Sb-doped Zn<sub>2</sub>SnO<sub>4</sub> (P<sub>4122</sub>), 25% Sb_Sn, 3.1×10²¹ cm⁻³, periodic charge-neutral doping, pristine r2SCAN lattice constants, SOC not included by TASK on r2SCAN geometries (remark: the same calculation in HSE06 missed its lab check) => calculated Δ(E<sub>C</sub> − E<sub>V</sub>) on doping for the host-like band edges -0.349 eV
Re [P6<sub>3</sub>/mmc], suspended (10-10)-oriented film, 1.19 nm in thickness,, atomic layers: 10, termination: Re (both surfaces), as-cut outer layer spacing: 0.80 Å by DFT-r2SCAN (remark: this method missed its lab check on elements' work functions) => work function 4.71 eV
wurtzite AlN with Y on 8.33% of the cation sites, with the dopants filling adjacent basal planes in turn, stress-free, Al44Y4N48 cell, lowest unconstrained path found for polarization reversal in 48 formula units by DFT-PBEsol (remark: not checked against measurements) => polarisation switching barrier 80.0 meV per formula unit
zinc blende GaP [F-43m], Cd–Zn complex (Cd<sub>Ga</sub>–Zn<sub>Ga</sub>), charge -1, spin 1/2, about Cs symmetry, nucleus: Ga with 4 P at 2.31 to 2.37 Å, 2.31 Å from the atom with the most spin, mean of 2 alike by PBEsol on HSE06 geometries (remark: the isotropic part lacks core polarization) => ⁶⁹Ga isotropic hyperfine coupling -24.3 MHz, dipolar hyperfine coupling T(⁶⁹Ga) (A∥ = A<sub>iso</sub> + 2T) -0.82 MHz
rutile TiO2 [P42/mnm], Au on Ti's site, net spin 1 μB at charge 0 and 0 μB at charge -1, in a metastable form at charge 0 and -1 by HISS (remark: one charge is never the lowest (negative U); depends on the cell's size; a lower state was found; such values missed their lab check) => reorganization energy in charge state 0, from the optimized geometry of charge state -1 1.01 eV, S<sub>HR</sub> in charge state 0, from the geometry of charge state -1 16, effective phonon energy ħΩ in charge state 0, along the 0/-1 configuration coordinate 58 meV, reorganization energy in charge state -1, from the optimized geometry of charge state 0 0.99 eV, S<sub>HR</sub> in charge state -1, from the geometry of charge state 0 15, effective phonon energy ħΩ in charge state -1, along the 0/-1 configuration coordinate 58 meV
C [Fd-3m], substitutional Hg dopant (Hg<sub>C</sub>), charge 0, spin 1, about C2v symmetry, nucleus: C with 4 C at 1.51 to 1.55 Å, 4.61 Å from the atom with the most spin, mean of 4 alike by r2SCAN on HSE06 geometries => net spin within the atom's Voronoi cell 0.018 electrons
amorphous ternary oxide containing gallium and zinc in a mole ratio of 2 to 1, Ga atom (neighbours O at 1.77, 1.80 and 1.83 Å; nearest metal Ga at 3.09 Å; 1.73 Å from the defect) at an O vacancy (charge +1; the missing O was bonded to 2 Ga and 1 Zn; nearest metals Ga at 1.7 Å, Ga at 1.7 Å, Zn at 2.1 Å, Zn at 3.6 Å and Zn at 3.8 Å) by HSE06 on r2SCAN geometries (remark: a learned potential made the glass; this form is never the stable one in HSE06) => site-projected s spin magnetisation (PAW sphere) 0.019 electrons, p component of the local spin magnetization in the PAW sphere 0.047 electrons, n<sub>d</sub>↑ − n<sub>d</sub>↓ in the atom's PAW sphere 0.014 electrons
alpha-GaN, Ru substituting for Ga (Ru<sub>Ga</sub>), charge -1, spin 2, about Cs symmetry, nucleus: N with 3 Ga at 1.89 to 1.91 Å and 1 Ru at 2.16 Å, 2.16 Å from the atom with the most spin by r2SCAN on HSE06 geometries (remark: the ground state is unsure) => ¹⁴N nuclear quadrupole coupling constant -0.87 MHz, net spin within the atom's Voronoi cell 0.170 electrons
V_O carrying 2 extra F atoms near the HfSiO<sub>4</sub>/Si(001) heterointerface, a-HfSiO<sub>4</sub>, 0.4 Å from interface 1 = upper Si(001) surface in contact with HfSiO<sub>4</sub> by DFT-r2SCAN (remark: one site in one model; shallow levels aren't counted) => charge state of lowest formation energy over the whole Si band gap 0.00 e
beta-Ga<sub>2</sub>O<sub>3</sub>, Zn–H complex (Zn<sub>Ga</sub>–H<sub>i</sub>), charge +1, spin 1/2, on the Ga site with 4 O at a mean 1.84 Å, about C1 symmetry, nucleus: Ga with 4 O at 1.81 to 1.91 Å, 1.91 Å from the atom with the most spin by r2SCAN on HSE06 geometries => e²qQ/h for ⁶⁹Ga 28.8 MHz, net spin within the atom's Voronoi cell -0.006 electrons
InGaZnO<sub>4</sub> [P2/m], Os substituting for Ga (Os<sub>Ga</sub>), Ga and Zn ordered in rows, charge 0, spin 3/2, about Cs symmetry, nucleus: Os with 5 O at 1.95 to 2.22 Å, part of the defect and with the most spin by DFT-HSE06 => net spin within the atom's Voronoi cell 2.204 electrons, l = 0 projected spin population in the atom's PAW sphere 0.219 electrons, integrated p spin density inside the atomic PAW sphere 0.025 electrons, atomic d spin population ρ<sub>d</sub> (PAW sphere) 2.026 electrons, f-electron spin density integrated over the atomic PAW sphere -0.005 electrons
the gas-phase ligand exchange Sb(N(CH3)2)3 + Al(CH3)3 → Sb(N(CH3)2)2(CH3) + Al(N(CH3)2)(CH3)2 by r2SCAN-D4//ωB97X-D3(BJ) (remark: not checked against measurements) => enthalpy change from reactants to products at 298 K -62.6 kJ/mol
amorphous In-Zn oxide (In:Zn = 1:5), In atom (with a share of the trapped electrons; neighbours O at 2.18, 2.22 and 2.24 Å; H at 2.45 Å; nearest metal Zn at 2.98 Å; 1.72 Å from the defect) at an O vacancy holding one H (charge -1; as H on metal; the missing O was bonded to 2 In and 1 Zn; nearest metals In at 1.7 Å, Zn at 1.8 Å, In at 2.6 Å, Zn at 2.8 Å and In at 3.0 Å) by HSE06 ΔSCF on r2SCAN geometries (remark: not checked against measurements; a learned potential made the glass; it may ionize in a larger cell; metals trap two of the electrons, and in HSE06 such forms are almost never as stable as charge +1; without the cell's charged background, about 0.2 eV higher per unit of positive charge) => ΔBE(In 3d) relative to the In mean in the defect-free film -0.62 eV
CoSi [P2<sub>1</sub>3], I in an interstitial position (I<sub>i</sub>), preferred site: substitutional I_Si with a Si_Co antisite and an off-lattice Co, nearest neighbours of I: 6 Co, 7 Si, μ_I from I2(g) by DFT-r2SCAN (remark: not checked against measurements; the small cell strains the interstitial, raising its energy) => energy of solution ΔE<sub>sol</sub> (ZPE not included) 12.28 eV, ZPE-corrected solution energy 12.31 eV
amorphous phase of In-Ga-Zn-O with 2:1:1 cation stoichiometry, O atom (bonded to 2 In and 2 Zn at 1.99 to 2.21 Å), no defects, quench #8 by LAK on r2SCAN geometries (remark: such values missed their lab check; a learned potential made the glass) => nuclear quadrupole coupling constant C_Q of ¹⁷O -2.12 MHz
anatase TiO<sub>2</sub> (I41/amd) with Si at 1.56% of the Ti positions and a dopant density of 4.6 × 10²⁰ /cm³, periodic charge-neutral doping, pristine r2SCAN lattice constants, SOC not included by TASK on r2SCAN geometries (remark: not checked against measurements; other states lie between the host-like edges) => calculated E<sub>g</sub> between filled and empty bands (doped supercell, sampled k-points) 2.933 eV
*OOH → *OH + *O over Pt(111) by rev-vdW-DF2 (remark: not checked against measurements) => energy of reaction with all species adsorbed separately -1.83 eV
clean TiN(100), C atom (bonded to O and Ru, and to Ti of the surface; one of 2 alike) of intact adsorbed RuCpEt(CO)2, coverage 0.86 × 10¹⁴ cm⁻² by r2SCAN ΔSCF on r2SCAN+rVV10 geometries (remark: not checked against measurements) => core-level C 1s binding-energy shift (relative to C bonded to O and Ru in gaseous RuCpEt(CO)2, after adding the adsorbate-free surface's work function) -4.57 eV, initial-state part of the C 1s shift (relative to C bonded to O and Ru in gaseous RuCpEt(CO)2, after adding the adsorbate-free surface's work function) -1.31 eV, final-state (screening) part of the C 1s shift (relative to C bonded to O and Ru in gaseous RuCpEt(CO)2, after adding the adsorbate-free surface's work function) -3.26 eV
wurtzite AlN, Al self-interstitial (Al<sub>i</sub>), Cs-symmetric defect, net charge 0 by PBEsol at r2SCAN's lattice => length of the shortest Al–N bond at the defect center in a supercell of 72 lattice sites with single-k-point sampling 1.854 angstrom
β-ZrF<sub>4</sub>(100) with one additional formula unit of ZrF<sub>4</sub>, reaction Zr* + F* + H2O(g) → Zr(OH)* + HF(g) at the added Zr atom (originally bonded to 6 F), surface unit cell of 1.54 nm² by r2SCAN+rVV10 (remark: not checked against measurements) => ΔE of ligand uptake 0.22 eV
hydroxylated monoclinic HfO2(001), with 7.6 bridging OH per nm², C atom (bonded to 3 H and C) of intact adsorbed EtSH, coverage 0.95 per nm² by r2SCAN ΔSCF on r2SCAN+rVV10 geometries (remark: its lab check passed, but had no case like this) => E<sub>B</sub>(C 1s) (adsorbate-free surface E<sub>vac</sub> = 0, calibrated to one experimental line) 290.43 eV
amorphous phase of In-Ga-Zn-O with 2:3:1 cation stoichiometry, In atom (with a share of the trapped electrons; neighbours O at 2.13, 2.23, 2.24, 2.31 and 2.60 Å; nearest metal Ga at 2.76 Å; 2.87 Å from the defect) at an O vacancy holding one H (charge -1; as H on metal; the missing O was bonded to 2 In, 1 Ga and 1 Zn; nearest metals In at 2.1 Å, Zn at 2.1 Å, Ga at 2.3 Å, In at 2.9 Å and Ga at 3.4 Å) by LAK ΔSCF on r2SCAN geometries (remark: not checked against measurements; a learned potential made the glass; it may ionize in a larger cell; metals trap two of the electrons, and in HSE06 such forms are almost never as stable as charge +1; without the cell's charged background, about 0.2 eV higher per unit of positive charge) => ΔBE(In 3d) relative to the In mean in the defect-free film -0.46 eV
scission of surface-bound CH<sub>3</sub>CH into surface-bound CH<sub>3</sub> and CH on the Si/Ti termination of Ti<sub>5</sub>Si<sub>3</sub>(0001) by rev-vdW-DF2 (remark: not checked against measurements; the program warned about an electronic state) => energy of reaction with all species adsorbed separately -0.85 eV
amorphous ternary oxide containing indium and gallium in a mole ratio of 1 to 1, O atom (bonded to 3 In and 1 Ga; 3.98 Å from the defect) at interstitial H (charge +1; as a hydroxyl; nearest metals Ga at 2.5 Å, In at 2.7 Å, In at 2.7 Å, Ga at 2.8 Å and In at 3.1 Å) by DFT-r2SCAN (remark: such values missed their lab check; a learned potential made the glass) => nuclear quadrupole coupling constant C_Q of ¹⁷O 1.61 MHz, quadrupolar asymmetry 0.76
beta-YF<sub>3</sub>, Ar in an interstitial position (Ar<sub>i</sub>) by DD-RSH-CAM (remark: the guest may have taken a host atom's site; this charge state isn't settled) => shortest Ar–F bond length, q = +1 2.58 angstrom
S-substituted N dangling bond with two Si back-bonds near the Si<sub>3</sub>N<sub>4</sub>/polar GaN interfaces, interface 2, GaN (000-1) (N face)/amorphous Si<sub>3</sub>N<sub>4</sub>, d = 2.5 Å into the Si<sub>3</sub>N<sub>4</sub> by HISS (remark: one site in one model; one charge is only metastable; the glass itself may hold the carrier; the same calculation in HSE06 missed its lab check) => E(0/-1) − E<sub>V</sub>, with E<sub>V</sub> of GaN 4.89 eV, E(0/-2) − E<sub>V</sub>, with E<sub>V</sub> of GaN 4.80 eV, E(-1/-2) − E<sub>V</sub>, with E<sub>V</sub> of GaN 4.72 eV
(0001)-oriented hexagonal La<sub>2</sub>O<sub>3</sub> with a hydroxylated surface (OH coverage: 10.0 nm⁻²), band of the Hf-O stretch of O bonded to Hf and three La (mixed with the La-O stretch of O bonded to Hf and three La; one mode per cell) at the reacting site before the step O-H* + O-HfCl3* → (O)2HfCl2* + HCl (earlier: HfCl4 binds at O-H and loses Cl as HCl), 1.2 nm² supercell by rev-vdW-DF2 (remark: such values missed their lab check in r2SCAN+rVV10; one of several forms of this termination) => harmonic frequency ω 634 cm-1
hydrolysis of the Si–O bond of SiH<sub>3</sub>-OH in aqueous solution, associative mechanism, in pure water, 3 extra water molecules treated explicitly by DLPNO-CCSD(T)/CBS//B3LYP-D4 plus ωB97M-V/SMD solvation (remark: this method missed its lab check; the change with temperature is unreliable) => log10 of the per-bond transition state theory rate in s⁻¹ at 80 °C in pure H2O -4.4, log10 of the per-bond transition state theory rate in s⁻¹ at 160 °C in pure H2O -2.7
rock salt MgO, Re substituting for Mg (Re<sub>Mg</sub>), spin-polarized, total moment 1 μB at charge state 0 and 0 μB at charge state -1 by DFT-r2SCAN (remark: such values missed their lab check) => reorganization energy in charge state 0, from the optimized geometry of charge state -1 1.13 eV, S<sub>HR</sub> in charge state 0, from the geometry of charge state -1 15, effective phonon energy ħΩ in charge state 0, along the 0/-1 configuration coordinate 72 meV, reorganization energy in charge state -1, from the optimized geometry of charge state 0 1.17 eV, S<sub>HR</sub> in charge state -1, from the geometry of charge state 0 15, effective phonon energy ħΩ in charge state -1, along the 0/-1 configuration coordinate 71 meV
1T-HfS2 [P-3m1], C on Hf's site by DD-RSH-CAM => (2+/0) CTL above the VBM 0.56 eV, (2+/0) CTL below the CBM 1.51 eV
hydroxylated α-cristobalite SiO<sub>2</sub>(101) (single silanols, 4.9 OH/nm²), band of the Si-O stretch of OH bonded to Hf and Si (mixed with the torsion of OH bonded to Si; 2 modes per cell) at the reacting site before the step Hf-O-H* + InMe3 → Hf-O-InMe2* + CH4 (earlier: HfCl4 binds at O-H and loses Cl as HCl, then H2O replaces the grafted group's Cl with OH, releasing HCl (three times)), 1.6 nm² supercell by r2SCAN+rVV10 (remark: not checked against measurements) => integrated IR absorption intensity per cell, polarised along the surface normal 35 km/mol
(0001) surface of β-Si<sub>3</sub>N<sub>4</sub> bearing 6.0 NH<sub>2</sub> and 6.0 NH per square nanometer, band of the symmetric N-H stretch of weakly hydrogen-bonded NH2 bonded to Hf and Si (one mode per cell) at the reacting site before the step N-HfCl3* + N2H4 → N-HfCl2(NHNH2)* + HCl (earlier: HfCl4 binds at N-H and loses Cl as HCl), 1.5 nm² supercell by rev-vdW-DF2 (remark: not checked against measurements) => integrated IR absorption intensity per cell, polarised along the surface normal 0.1 km/mol